[HSE06 hybrid DFT] alpha-quartz O2Si (P3221), copper–carbon complex (Cu_i–C_Si), charge 0, spin 1/2, about C2 symmetry, nucleus: O with 1 C at 1.28 Å and 1 Si at 1.67 Å, 2.82 Å from the atom with the most spin, mean of 2 alike: ¹⁷O isotropic hyperfine coupling constant = -13.0 MHz, ¹⁷O anisotropic hfi parameter (A∥ − a)/2 = -5.44 MHz, local spin population from Voronoi analysis = 0.017 electrons, integrated s spin density inside the atomic PAW sphere = 0.001 electrons, net p-electron spin within the atom's projector augmented-wave sphere = 0.013 electrons
[rev-vdW-DF2//r²SCAN+rVV10] GaMe3 adsorbed on Si(100)-(2×1), with one H on each dimer atom, coverage 0.85 per nm², reacted: split into GaC2H6 (on Si) and CH3 (on Si), 1 Ga-C bond opened (remark: not checked against measurements; other products may be lower): energy of reactive adsorption from the gas phase, negative for exothermic adsorption = -0.59 eV
[r²SCAN-D4//ωB97X-D3(BJ)] the gas-phase dissociative electron attachment e⁻ + AsOBr3 → AsBr3⁻ + O (remark: not checked against measurements): thermodynamic energy threshold E_thr at 0 K = 1.02 eV
[rev-vdW-DF2] surface decomposition of AlH(CH3)2Cl* to AlH(CH3)2* + Cl* on the Al termination of RuAl(100): breaking Al-Cl bond distance at the TS = 3.47 Å, imaginary frequency of the transition state (magnitude, rigid slab) = 19 1/cm, net QTAIM charge on the adsorbate in the transition state = -1.17 e, ZPE difference between transition state and initial state = 0.00 eV
[rev-vdW-DF2] H2O adsorbed on Ru(0001) precovered with 1.3 PhEt per nm², 1.59 nm² cell, PhEt: ethylbenzene (remark: this method missed its lab check on clean surfaces; the clean surface's cell may differ in width): ΔΔE_ads vs. clean surface (positive = weaker binding) = 0.07 eV
[B2GP-PLYP-D3(BJ)//ωB97X-D3(BJ)] the gas-phase dissociative ionization e⁻ + SnH(vinyl) → Sn(vinyl)⁺ + H + 2 e⁻ (remark: not checked against measurements): thermodynamic energy threshold E_thr at 0 K = 9.20 eV
[LAK on r²SCAN geometries] amorphous In-Ga-O with In:Ga = 2:1, O atom (bonded to 2 In and 1 Ga; 3.02 Å from the defect) at interstitial H (charge -1; as H on metal; nearest metals In at 1.9 Å, In at 1.9 Å, In at 2.8 Å, In at 3.0 Å and In at 3.3 Å) (remark: such values missed their lab check; a learned potential made the glass; usually not the lowest form at this charge; includes a lasting rearrangement of the glass): nuclear quadrupole coupling constant C_Q of ¹⁷O = 3.82 MHz
[ωB97M-V//ωB97X-D3(BJ)] gas-phase dissociative ionization e⁻ + SnF4(OMe2) → SnF4 + Me2O⁺ + 2 e⁻ (remark: not checked against measurements): thermodynamic energy threshold E_thr at 0 K = 10.65 eV